We ran B3LYP-D4/C-PCM with 12 explicit outer waters on [Ni(NCS)(H2O)5]+ in water (octahedral, triplet, ligand bound by 1 N; ligand, in any protonation state: thiocyanate) and found that its ⟨r(Ni–N_lig)⟩ is 2.064 Å, its average Ni–OH₂ bond length is 2.113 Å, its number of H-bonds donated to outer-shell waters is 10 and its number of H-bonds accepted from outer-shell waters is 7.